Simulation summary

Calculations on V_O near the SiO$_2$/polar-face 4H-SiC interface (model 3) (5.2 Å into the amorphous SiO2 from interface 2, the C face, (000-1), of 4H-SiC against SiO2, at a site bonded to 2 Si) with HISS (remark: one site in one model; a metastable level in HSE06; not converged with the cell's size; the same calculation in HSE06 missed its lab check) yield a transition level above valence band of 4H-SiC (+2/+1) of 1.41 eV. Calculations on an O atom (neighbours Zn at 1.97 Å (which has 4 O), Zn at 1.97 Å (5 O), Zn at 1.98 Å (4 O), Zn at 2.05 Å (5 O); 2.53 Å from the defect) at interstitial H (charge -1; as H on metal; nearest metals Zn at 1.6 Å, Zn at 1.7 Å, Zn at 2.7 Å, Zn at 2.9 Å and Zn at 3.0 Å) in amorphous GaZnO_x (Ga/Zn = 1/5) with HSE06 on r2SCAN geometries (remark: such values missed their lab check; a learned potential made the glass; usually not the lowest form at this charge; includes a lasting rearrangement of the glass) yield a quadrupole coupling C_Q of ¹⁷O of 3.06 MHz and a field-gradient asymmetry η of 0.54. With GGA-PBEsol, we obtain for the band of the antisymmetric C-H stretch of CH3 bonded to Si (6 modes per cell) at the reacting site after the step SiMe3(NMe2) → SiMe3* + NMe2* on bare InAs(110) (1.6 nm² cell) (remark: the product may have lower forms) a mean length of the stretching bonds of 1.105 Å. Calculations on a nearest-neighbor Ge$_{\mathrm{Zr}}$–Nb$_{\mathrm{Zr}}$ pair in monoclinic ZrO$_2$ in P2$_1$/c (charge 0, spin 1/2, about C1 symmetry, nucleus: O with 1 Ge at 1.84 Å and 2 Zr at 2.12 to 2.16 Å, 1.84 Å from the atom with the most spin) with r2SCAN on HSE06 geometries (remark: this charge is never the stable one) yield a quadrupole coupling eQVzz/h of ¹⁷O of -4.48 MHz and a net spin on the atom (in its Voronoi cell) of 0.080 electrons.